Task: estimate the r2SCAN meta-GGA result for a (110) slab of Sr3Pd4In4 (I-43m, cubic) (remark: on the Pd side of (110), S next to Sr, H to Pd).
Answer: r2SCAN energy of H2S fragments coadsorbed on neighboring sites -1.71 eV

Q: What does r2SCAN meta-GGA give for the (101) surface of La8Pt17Sb14 (I4cm) (remark: on the PtSb side of (101), S next to La and Pt, H to Pt)?
A: The r2SCAN energy of H2S fragments coadsorbed on neighboring sites is -1.74 eV.

Q: What does r2SCAN meta-GGA give for a (123) slab of La3Pd7Ge4 (Immm, orthorhombic) (remark: on (123), next to La and Pd)?
A: The r2SCAN energy of H2S fragments coadsorbed on neighboring sites is -1.71 eV.

Q: What does r2SCAN meta-GGA give for the (101) surface of SmPd2Si (Pnma) (remark: on (101), next to Pd and Sm)?
A: The r2SCAN energy of H2S fragments coadsorbed on neighboring sites is -1.87 eV.

Q: What does r2SCAN meta-GGA give for the (010) surface of Tm5Ni2In4 (Pbam) (remark: on (010), S next to Tm, H to In and Tm)?
A: The r2SCAN energy of H2S fragments coadsorbed on neighboring sites is -3.08 eV.

Task: estimate the r2SCAN meta-GGA result for a (131) slab of YNiSi2 (Cmcm, orthorhombic) (remark: on (131), S next to Y, H to Ni, Si and Y).
Answer: r2SCAN energy of H2S fragments coadsorbed on neighboring sites -1.50 eV

Q: What does r2SCAN meta-GGA give for a (001) slab of Ca5Pd2Sb (I4/mcm, tetragonal) (remark: on the Sb side of (001), S next to Ca, H to Sb)?
A: The r2SCAN energy of H2S fragments coadsorbed on neighboring sites is -0.78 eV.

Q: What does r2SCAN meta-GGA give for a (001) slab of La3Pd3Zn8 (Immm, orthorhombic) (remark: on (001), S next to La, H to La and Zn)?
A: The r2SCAN energy of H2S fragments coadsorbed on neighboring sites is -2.18 eV.